Simulation summary

Formula	Space group	Case	Theory	Result
(11-20) Ca1 Cl1 N1 Sr1 surface	R3m, #160	7.5-Å-thick slab	revTPSS	ionization energy 2.58 eV
Au1 Hg4 In2 Li1 S8	Pm, #6	-	AK13	calculated band gap 1.76 eV